Calculated properties

| formula | symmetry | system | method | remark | result |
|---|---|---|---|---|---|
| monoclinic HfO2 | P21/c | interstitial H next to interstitial O, net spin 1 μB at charge 0 and 0 μB at charge -1 | DFT (r2SCAN) | one charge is never the lowest (negative U) | offset ΔQ of the potential energy curve minima for charge states 0 and -1 3.42 amu^½ Å; max. atomic displacement, 0/-1 0.19 Å |
| C | Fd-3m, #227 | substitutional Cl atom, spin state with total moment 1 μB for defect charge +2 and 2 μB for defect charge +1 | HISS | the spin is unsure | offset ΔQ of the potential energy curve minima for charge states +2 and +1 1.11 amu^½ Å; max. atomic displacement, +2/+1 0.18 Å |
| bixbyite Y2O3 | - | substitutional Sb impurity at the Y site, yttrium site having 6 oxygen neighbours, mean distance 2.28 Å, excess of spin-up over spin-down worth 0 μB at charge -2 and 1 μB at charge -3 | DFT (r2SCAN) | it has rearranged away from the named sites; one charge is never the lowest (negative U); one charge would lose its carrier to a band | offset ΔQ of the potential energy curve minima for charge states -2 and -3 8.88 amu^½ Å; max. atomic displacement, -2/-3 0.74 Å |
| rutile SnO2 | P42/mnm | Tc on Sn's site, net spin 2 μB at charge +1 and 3 μB at charge 0 | HISS | - | offset ΔQ of the potential energy curve minima for charge states +1 and 0 1.39 amu^½ Å; max. atomic displacement, +1/0 0.11 Å |
| InGaZnO4 | P2/m, #10 | complex of an interstitial F atom and a substitutional Li impurity at the Zn site, no cation disorder, net spin moment per supercell 2 μB in charge state 0 and 1 μB in charge state -1 | DD-r2SCAN | the same atoms are lower as another defect | offset ΔQ of the potential energy curve minima for charge states 0 and -1 3.66 amu^½ Å; max. atomic displacement, 0/-1 0.23 Å |
| cubic BN | - | substitutional Fe impurity at the B site, spin state with total moment 5 μB for defect charge 0 and 4 μB for defect charge -1 | HISS | - | offset ΔQ of the potential energy curve minima for charge states 0 and -1 0.37 amu^½ Å; max. atomic displacement, 0/-1 0.03 Å |
| 4H-SiC | P63mc, #186 | complex of an interstitial F atom and a substitutional Mg impurity at the Si site, quasi-cubic Si site, spin moment 1 μB in charge state 0 and 0 μB in charge state -1 | hybrid DFT (HSE06) | - | offset ΔQ of the potential energy curve minima for charge states 0 and -1 2.88 amu^½ Å; max. atomic displacement, 0/-1 0.60 Å |
| β-Si3N4 | P63/m, #176 | complex of a substitutional Ge impurity at the Si site and a substitutional Ge impurity at the Si site, total magnetic moment 1 μB for q = -1 and 0 μB for q = -2, metastable configuration at q = -1 | hybrid DFT (HSE06) | it has rearranged away from the named sites; one charge is never the lowest (negative U) | offset ΔQ of the potential energy curve minima for charge states -1 and -2 4.27 amu^½ Å; max. atomic displacement, -1/-2 0.48 Å |
| O vacancy near the interface of HfO2/SiO2 on Si(110) | - | 0.8 Å deep in a-SiO2 from interface 1 with the top (110) surface of Si, 2-fold Si-coordinated site | hybrid DFT (HSE06) | one site in one model; this method missed its lab check; includes rebonding | total mass-weighted displacement, +1/0 13.3 amu^½ Å |
| B1 MgO | - | substitutional Co impurity at the Mg site, total magnetic moment 2 μB for q = +1 and 3 μB for q = 0, metastable configuration at q = +1 | HISS | a lower electronic state was found | offset ΔQ of the potential energy curve minima for charge states +1 and 0 1.64 amu^½ Å; max. atomic displacement, +1/0 0.18 Å |
| interstitial H in the near-interface region of a pseudomorphic In0.5Ga0.5As/InP(001) heterostructure | - | 3.1 Å from interface 1 on the In0.5Ga0.5As side, binds 1 As when charged +1 and 1 Ga when charged -1 | hybrid DFT (HSE06) | one site in one model; one charge is only metastable; its depth differs with its charge; this method missed its lab check; includes rebonding | total mass-weighted displacement, +1/-1 12.4 amu^½ Å |
| alpha-Al2O3 | - | substitutional Ni impurity at the Al site, spin state with total moment 2 μB for defect charge -1 and 1 μB for defect charge -2 | hybrid DFT (HSE06) | - | offset ΔQ of the potential energy curve minima for charge states -1 and -2 2.44 amu^½ Å; max. atomic displacement, -1/-2 0.26 Å |
| alpha-GaN | - | complex of a substitutional Zn impurity at the Ga site and a substitutional Li impurity at the Ga site, spin state with total moment 1 μB for defect charge -2 and 0 μB for defect charge -3 | DFT (r2SCAN) | the pair isn't bound at some charges | offset ΔQ of the potential energy curve minima for charge states -2 and -3 1.49 amu^½ Å; max. atomic displacement, -2/-3 0.14 Å |
| tetragonal SrTiO3 | I4/mcm | vacancy of Ti, net spin 0 μB at charge -2 and 1 μB at charge -3, in a metastable form at charge -2 | DD-r2SCAN | one charge is never the lowest (negative U); depends on the cell's size; may include a distortion of the host itself | offset ΔQ of the potential energy curve minima for charge states -2 and -3 5.33 amu^½ Å; max. atomic displacement, -2/-3 0.97 Å |
| Ga on Hf's site near the interface of amorphous HfO2 on amorphous InGaZn4O7 | - | 0.4 Å into the amorphous HfO2 from interface 2, at a site bonded to 7 O | hybrid DFT (HSE06) | one site in one model; involves a charge at which the stack's own anions bond to each other; this method missed its lab check; includes rebonding | total mass-weighted displacement, +1/-1 16.9 amu^½ Å |
| baddeleyite (ZrO2) | - | substitutional Ti impurity at the Zr site, spin state with total moment 0 μB for defect charge 0 and 1 μB for defect charge -1 | DFT (r2SCAN) | - | offset ΔQ of the potential energy curve minima for charge states 0 and -1 1.38 amu^½ Å; max. atomic displacement, 0/-1 0.13 Å |